r²SCAN+rVV10 predicts that Ba2MgAu3Bi4 (space group P-4m2) has a plasma frequency of 3.58 eV, a rms Fermi velocity of 9.61 ×10⁵ m/s, a resistivity times mean free path of 40.6 ×10⁻¹⁶ Ω m², a lowest plasma frequency of 0.72 eV, a highest plasma frequency of 4.36 eV and a resistivity times mean free path along best axis of 27.9 ×10⁻¹⁶ Ω m².

r2SCAN predicts that Y₂Ni₃AgSi₄ (space group P4̄m2) has a plasma frequency of 4.96 eV, a rms Fermi velocity of 6.35 ×10⁵ m/s, a resistivity times mean free path of 12.9 ×10⁻¹⁶ Ω m², a lowest plasma frequency of 3.99 eV, a highest plasma frequency of 5.38 eV and a resistivity times mean free path along best axis of 10.8 ×10⁻¹⁶ Ω m².

r2SCAN predicts that BaSn₄ (space group I4/mmm) has a plasma frequency of 5.68 eV, a rms Fermi velocity of 9.73 ×10⁵ m/s, a resistivity times mean free path of 15.6 ×10⁻¹⁶ Ω m², a lowest plasma frequency of 1.81 eV, a highest plasma frequency of 6.83 eV and a resistivity times mean free path along best axis of 11.0 ×10⁻¹⁶ Ω m².

r2SCAN gives La2PdSn (space group Amm2) a plasma frequency of 2.10 eV, a rms Fermi velocity of 3.49 ×10⁵ m/s, a resistivity times mean free path of 42.5 ×10⁻¹⁶ Ω m², a lowest plasma frequency of 1.28 eV, a highest plasma frequency of 2.75 eV and a resistivity times mean free path along best axis of 26.9 ×10⁻¹⁶ Ω m².

r2SCAN predicts that CrNi₁₄Ga (space group P4/mmm) has a plasma frequency of 3.98 eV, a rms Fermi velocity of 2.73 ×10⁵ m/s, a resistivity times mean free path of 10.8 ×10⁻¹⁶ Ω m², a lowest plasma frequency of 3.35 eV, a highest plasma frequency of 4.26 eV and a resistivity times mean free path along best axis of 9.77 ×10⁻¹⁶ Ω m².

r2SCAN gives Pd₈AsS₂ (space group C2/m) a plasma frequency of 3.00 eV, a rms Fermi velocity of 2.96 ×10⁵ m/s, a resistivity times mean free path of 18.1 ×10⁻¹⁶ Ω m², a lowest plasma frequency of 2.26 eV, a highest plasma frequency of 3.66 eV and a resistivity times mean free path along best axis of 13.0 ×10⁻¹⁶ Ω m².

r2SCAN gives AuTi₄N₃ (space group P6₃/mmc) a plasma frequency of 3.09 eV, a rms Fermi velocity of 3.51 ×10⁵ m/s, a resistivity times mean free path of 20.2 ×10⁻¹⁶ Ω m², a lowest plasma frequency of 3.01 eV, a highest plasma frequency of 3.13 eV and a resistivity times mean free path along best axis of 18.5 ×10⁻¹⁶ Ω m².

r2SCAN predicts that Zr₆FeP₂ (space group P6̄2m) has a plasma frequency of 2.19 eV, a rms Fermi velocity of 2.31 ×10⁵ m/s, a resistivity times mean free path of 25.2 ×10⁻¹⁶ Ω m², a lowest plasma frequency of 1.67 eV, a highest plasma frequency of 2.97 eV and a resistivity times mean free path along best axis of 14.9 ×10⁻¹⁶ Ω m².

r2SCAN gives Ca₄LaZn₅ (space group P4/mmm) a plasma frequency of 4.57 eV, a rms Fermi velocity of 5.35 ×10⁵ m/s, a resistivity times mean free path of 13.7 ×10⁻¹⁶ Ω m², a lowest plasma frequency of 4.00 eV, a highest plasma frequency of 4.83 eV and a resistivity times mean free path along best axis of 12.2 ×10⁻¹⁶ Ω m².

r2SCAN predicts that Ti₆BSe₂ (space group P6̄2m) has a plasma frequency of 2.22 eV, a rms Fermi velocity of 1.92 ×10⁵ m/s, a resistivity times mean free path of 20.6 ×10⁻¹⁶ Ω m², a lowest plasma frequency of 1.89 eV, a highest plasma frequency of 2.37 eV and a resistivity times mean free path along best axis of 18.2 ×10⁻¹⁶ Ω m².

r2SCAN predicts that CoIrZnAl (space group F4̄3m) has a plasma frequency of 5.11 eV, a rms Fermi velocity of 7.49 ×10⁵ m/s and a resistivity times mean free path of 14.3 ×10⁻¹⁶ Ω m².

r2SCAN gives Zr₂ZnGa₂ (space group Fdd2) a plasma frequency of 3.50 eV, a rms Fermi velocity of 3.74 ×10⁵ m/s, a resistivity times mean free path of 15.4 ×10⁻¹⁶ Ω m², a lowest plasma frequency of 2.90 eV, a highest plasma frequency of 4.04 eV and a resistivity times mean free path along best axis of 12.0 ×10⁻¹⁶ Ω m².

r2SCAN gives Zr₅RhCu₄ (space group P4/mmm) a plasma frequency of 3.33 eV, a rms Fermi velocity of 3.33 ×10⁵ m/s, a resistivity times mean free path of 16.2 ×10⁻¹⁶ Ω m², a lowest plasma frequency of 1.29 eV, a highest plasma frequency of 3.98 eV and a resistivity times mean free path along best axis of 11.5 ×10⁻¹⁶ Ω m².

r2SCAN predicts that RhSn₄S₈ (space group R3̄m) has a plasma frequency of 2.54 eV, a rms Fermi velocity of 4.86 ×10⁵ m/s, a resistivity times mean free path of 40.1 ×10⁻¹⁶ Ω m², a lowest plasma frequency of 2.46 eV, a highest plasma frequency of 2.58 eV and a resistivity times mean free path along best axis of 39.0 ×10⁻¹⁶ Ω m².

r²SCAN+rVV10 predicts that FeTa₂Se₆ (space group C2/m) has a plasma frequency of 1.49 eV, a rms Fermi velocity of 3.24 ×10⁵ m/s, a resistivity times mean free path of 83.3 ×10⁻¹⁶ Ω m², a lowest plasma frequency of 0.26 eV, a highest plasma frequency of 2.47 eV and a resistivity times mean free path along best axis of 33.2 ×10⁻¹⁶ Ω m².

r2SCAN predicts that La₂NiN (space group Cmcm) has a plasma frequency of 3.37 eV, a rms Fermi velocity of 4.17 ×10⁵ m/s, a resistivity times mean free path of 19.4 ×10⁻¹⁶ Ω m², a lowest plasma frequency of 1.63 eV, a highest plasma frequency of 4.35 eV and a resistivity times mean free path along best axis of 11.8 ×10⁻¹⁶ Ω m².

r2SCAN gives LaRu2Ga2B (space group P4/mmm) a plasma frequency of 2.63 eV, a rms Fermi velocity of 4.31 ×10⁵ m/s, a resistivity times mean free path of 32.0 ×10⁻¹⁶ Ω m², a lowest plasma frequency of 2.62 eV, a highest plasma frequency of 2.66 eV and a resistivity times mean free path along best axis of 30.8 ×10⁻¹⁶ Ω m².

r2SCAN predicts that Nb₂CoPt (space group P4/mmm) has a plasma frequency of 5.73 eV, a rms Fermi velocity of 4.83 ×10⁵ m/s, a resistivity times mean free path of 8.00 ×10⁻¹⁶ Ω m², a lowest plasma frequency of 5.04 eV, a highest plasma frequency of 6.04 eV and a resistivity times mean free path along best axis of 6.82 ×10⁻¹⁶ Ω m².

r²SCAN+rVV10 predicts that AgIrTe₄ (space group P2/m) has a plasma frequency of 2.39 eV, a rms Fermi velocity of 4.65 ×10⁵ m/s, a resistivity times mean free path of 42.2 ×10⁻¹⁶ Ω m², a lowest plasma frequency of 1.40 eV, a highest plasma frequency of 2.89 eV and a resistivity times mean free path along best axis of 31.5 ×10⁻¹⁶ Ω m².

r2SCAN predicts that Ca₂Pd₂Bi (space group Immm) has a plasma frequency of 3.76 eV, a rms Fermi velocity of 5.61 ×10⁵ m/s, a resistivity times mean free path of 24.0 ×10⁻¹⁶ Ω m², a lowest plasma frequency of 0.63 eV, a highest plasma frequency of 5.69 eV and a resistivity times mean free path along best axis of 12.3 ×10⁻¹⁶ Ω m².

r2SCAN gives CoNi2Pd (space group R3m) a plasma frequency of 6.39 eV, a rms Fermi velocity of 4.30 ×10⁵ m/s, a resistivity times mean free path of 6.42 ×10⁻¹⁶ Ω m², a lowest plasma frequency of 5.14 eV, a highest plasma frequency of 6.94 eV and a resistivity times mean free path along best axis of 5.15 ×10⁻¹⁶ Ω m².

r2SCAN gives CrTa₆C₃S₆ (space group C2/m) a plasma frequency of 2.94 eV, a rms Fermi velocity of 4.49 ×10⁵ m/s, a resistivity times mean free path of 27.4 ×10⁻¹⁶ Ω m², a lowest plasma frequency of 1.43 eV, a highest plasma frequency of 3.49 eV and a resistivity times mean free path along best axis of 19.9 ×10⁻¹⁶ Ω m².

r2SCAN gives MnFe₃ (space group I4/mmm) a plasma frequency of 3.50 eV, a rms Fermi velocity of 3.68 ×10⁵ m/s, a resistivity times mean free path of 17.2 ×10⁻¹⁶ Ω m², a lowest plasma frequency of 3.12 eV, a highest plasma frequency of 3.67 eV and a resistivity times mean free path along best axis of 15.6 ×10⁻¹⁶ Ω m².

r2SCAN gives MnAu₃Al₂ (space group Cmmm) a plasma frequency of 4.91 eV, a rms Fermi velocity of 7.16 ×10⁵ m/s, a resistivity times mean free path of 16.2 ×10⁻¹⁶ Ω m², a lowest plasma frequency of 4.02 eV, a highest plasma frequency of 6.29 eV and a resistivity times mean free path along best axis of 10.6 ×10⁻¹⁶ Ω m².